Simulation summary

gaseous TiCl(OMe)3⁺, doublet, cation of: chlorotrimethoxotitanium by ωB97X-D3(BJ) -> largest ∠O–Ti–O 115 degrees